formula & symmetry & functional & result \\
\hline
AgCu2SnF8 & C2/m & r2SCAN+U & 5p orbital population per Sn atom (occupied states) 0.7; Sn 5p-band center vs. E$_F$ (occupied states) -7.63 eV; 2p orbital population per F atom (occupied states) 5.7; F 2p-band center vs. E$_F$ (occupied states) -5.95 eV \\
orthorhombic BaFeN$_3$ & Pmc2$_1$ & r²SCAN & separation of the two highest valence bands in the VBM spin channel 0.00 eV \\
tetragonal AlCa$_2$OSc & P4/mmm & r²SCAN & C$_{abs}$/V of a small sphere in water (400–700 nm) 23 μm²/μm³; C$_{abs}$/V of a small sphere in water (700–1350 nm) 4.6 μm²/μm³ \\
monoclinic CuHgInTe$_3$ & Cm & HSE06 + SOC & conduction-band effective mass along the lightest axis 0.048 mₑ; electron effective mass along the heaviest direction 0.057 mₑ; electron density-of-states effective mass 0.046 mₑ; N$_C$ (300 K) 2.5e+17 cm⁻³; hole eff. mass 0.38 mₑ; smallest eigenvalue of the hole effective mass tensor 0.24 mₑ \\
KLaZrO4 & P-421m & r²SCAN & theoretical E$_{gap}$ 4.2 eV \\
YCu6O8Cl & Fm-3m & r²SCAN & theoretical E$_{gap}$ 0.0 eV \\
monoclinic Au$_6$HfZn & C2/m & r²SCAN & Hf 5d contribution to N(E$_F$) in states per eV per Hf atom 0.79; Au 5d contribution to N(E$_F$) in states per eV per Au atom 0.078; Zn 3d contribution to N(E$_F$) in states per eV per Zn atom 0.004 \\
CsHI & Immm & r2SCAN+rVV10 & formation enthalpy -1.1 eV per atom \\
monoclinic Cl$_6$CuTe & C2 & r2SCAN+rVV10 & energy above hull (E$_{hull}$) 67 meV per atom; crystal binding energy relative to isolated atoms 2.55 eV per atom; crystallographic density D$_x$ 3.10 g cm⁻³; ΔE$_f$ with SOC -0.730 eV per atom \\
tetragonal Ge$_3$InPt$_4$Y$_2$ & P$\bar{4}$m2 & r²SCAN & imaginary dielectric function ε$_2$ (interband only) at 3 eV 9.6; imaginary dielectric function ε$_2$ (interband only) at 5 eV 8.2 \\
tetragonal BaMg$_8$Zn$_4$ & I4/mmm & r²SCAN & avg. Bader vol. (Ba) 28.9 Å^3; avg. Bader vol. (Mg) 11.3 Å^3; avg. Bader vol. (Zn) 37.1 Å^3 \\
orthorhombic Mn$_5$Si & Cmmm & r²SCAN & minimum Mn–Si interatomic distance 2.59 angstrom; nearest-neighbour Mn–Mn distance 2.60 angstrom \\
Ca9Ge3N2 & P-3m1 & r²SCAN & principal component of the electric field gradient at the nitrogen site 0.08 ×10²¹ V/m²; N quadrupolar asymmetry parameter η$_Q$ 0.00; modulus of the nitrogen nuclear quadrupole coupling e²Qq/h 0.040 MHz; max. NQR freq. (N) 0.030 MHz \\
hexagonal As$_2$MnNb$_6$ & P$\bar{6}$2m & r²SCAN & density of states at the Fermi energy 0.53 per eV per atom \\
NbCo4Ni & F-43m & r²SCAN & μ$_{0M}$ 1.01 T; degree of spin polarisation at the Fermi energy -53 % \\
LiMgPdSn-type CoFeMnSi & - & r²SCAN & average Bader charge of Mn 0.58 e; average Bader charge of Fe -0.28 e; average Bader charge of Co -0.37 e; average Bader charge of Si 0.07 e \\
monoclinic As$_2$BiLa$_4$Te & P2/m & r2SCAN+rVV10 & B$_0$ 64 GPa \\
triclinic C$_{30}$H$_{24}$N$_4$ & P$\bar{1}$ & r2SCAN+rVV10 & G 4.8 GPa; Young's modulus of elasticity 12.4 GPa; Poisson ratio (ν) 0.31; crystallographic density D$_x$ 1.37 g cm⁻³; bulk modulus −V(∂P/∂V) 10.4 GPa; universal anisotropic index 3.7 \\
orthorhombic BaCuLaO$_6$Ti & Pmma & r2SCAN shifted to the HSE06 gap & refractive index n (λ → ∞) 2.81; ε$_∞$ 7.88; refractive index n (λ = 589 nm) 3.89; birefringence in the long-wavelength limit 0.176; refractive-index anisotropy at 589 nm 0.984; optical absorption edge at 1 μm⁻¹ (direct transitions only) 1.87 eV \\
C15H16F3NO4 & P-1 & HSE06 & theoretical smallest valence-to-conduction band separation at the same k-point 3.45 eV; theoretical SOC-corrected band gap 3.43 eV \\
monoclinic Ba$_5$Nb$_5$O$_{14}$ & P2/m & r²SCAN & formation enthalpy -3.0 eV per atom \\
orthorhombic As$_2$KPRb & Fmmm & r2SCAN + SOC & valence-band spin splitting Δ$_v$ 0.00 meV; VB spin-splitting coefficient α 0.00 eV Å; conduction-band spin splitting Δ$_c$ 0.00 meV; conduction band spin splitting parameter α$_c$ 0.00 eV Å \\
RbLiThTe3 & Cmcm & r2SCAN+rVV10 & band-gap shift per unit pressure -130 meV/GPa; theoretical ∂E$_g$/∂(ln V) 2.82 eV; theoretical dE_g^dir/d ln V 1.81 eV; bulk modulus −V(∂P/∂V) 21.6 GPa \\
hexagonal C$_2$Hf$_4$SiSn & P$\bar{6}$m2 & r²SCAN & real permittivity ε′ at 633 nm 1.6; dielectric loss factor ε″ at 633 nm wavelength 16 \\